DFT results

Crystal; Symmetry; Case; Functional; E_vac − EF [eV]
Ni3Fe4 (110); C2/m; slab thickness = 11.8 Å; PBE; 4.65
PdCo3 (100); Imm2; slab thickness = 7.7 Å; r²SCAN; 4.36
LuTaS2Se2; Pm; sheet, 2 layers; PBE; 5.71
MoVAs2 (10-10); P-3m1; slab thickness = 8.6 Å; PBE; 4.60